r²SCAN on HSE06 geometries predicts that interstitial Ru in 4H-SiC in P63mc (4H polytype, charge -1, spin 1/2, about C1 symmetry, nucleus: C with 4 Si at 1.80 to 2.02 Å and 1 Ru at 2.17 Å, 2.17 Å from the atom with the most spin) has a local spin population from Voronoi analysis of 0.043 electrons.

DD-PBE0 on HSE06 geometries gives a Zr_Hf-Ti_Hf pair in baddeleyite-type HfO2 (charge -2, spin 1, about C1 symmetry, nucleus: Hf with 7 O at 2.05 to 2.27 Å, 3.39 Å from the atom with the most spin) a local spin population from Voronoi analysis of 0.011 electrons.

DFT-HSE06 gives a S_Si-In_Si pair in Si (charge 0, spin 1/2, about C3v symmetry, nucleus: In with 3 Si at 2.52 Å and 1 S at 2.69 Å, part of the defect, 3.99 Å from the atom with the most spin) (remark: probably depends on the cell's size) a local spin population from Voronoi analysis of 0.018 electrons, an atomic s spin population ρs (PAW sphere) of 0.001 electrons and a net p-electron spin within the atom's projector augmented-wave sphere of 0.010 electrons.